## SnSi3 (R3m), +3% uniaxial strain along [0001], other dimensions held
DFT-PBEsol results
energy relative to the unstrained cell: 9.839 meV/atom
uniaxial stress, positive in tension: 4.397 GPa

## Mn-Fe-Co-Pt compound MnFeCo3Pt3 (Pmmm)
AM05 results
density of states within about 0.2 eV of the Fermi level: 1.397 states/eV per atom
spin polarisation near the Fermi level: 16.37 %
largest spin moment on one atom: 2.845 μB

## LaGdO2Se (P3m1)
DFT (LDA) results
magnetic moment: 1.40 μB/atom

## Ta-Nb-W compound TaNbW2 (F-43m)
rev-vdW-DF2 results
density of states within about 0.2 eV of the Fermi level: 0.695 states/eV per atom
mean Fermi velocity: 6.941 10⁵ m/s
shear modulus (Hill average): 78.44 GPa
Young's modulus (Hill average): 212.9 GPa
elastic constant C11: 384.4 GPa
elastic constant C12: 180.0 GPa

## Ge3Si3N8 (C2), ε_[001] = -3%, uniaxial
DFT-PBEsol results
longest distance from Ge to its first shell of neighbours: 1.861 Å
mean transverse strain: 1.059 %

## PdTaNbSe6 (Cm)
rVV10 results
calculated band gap: 0.00 eV

## La2Mn2N3Cl3 (P-6m2), on the lattice of In2Mn2N3Cl3
DFT-HSE06 results
magnetic moment: 0.72 μB/atom

## Na4SeSO8 (F222), ε_[100] = -1.2%, uniaxial
r2SCAN+D3(BJ) results
electron effective mass: 0.65 m_e

## TiFe3O6 (R3)
PW91 results
calculated band gap: 0.00 eV

## SnPb4SSe4 (C2/m)
optB88-vdW results
volume: 30.0 Å³/atom

## Cd3In2GeO8 (Cm)
DFT (LDA) results
remark: doubtful: the gap is so narrow that the bands may be inverted
hole mass (harmonic mean over directions): 4.121 m_e

## Pt-Bi compound Pt2Bi (P4/nmm), -0.5% (100) biaxial strain
DFT-PBE results
volume: 20.0 Å³/atom